Crystal & Symmetry & Method & Remark & net magnetic moment μ [μB/atom] \\
\hline
Ba₃NaO & P6₃/mmc & r²SCAN & - & 0.00 \\
Co₄ThPr & Pmmm & r²SCAN & 4f moments left out & 0.00 \\
VMnBiO₅ & P-1 & r²SCAN+U & - & 0.00 \\
AuSbS & Pnma & r²SCAN+rVV10 & - & 0.00 \\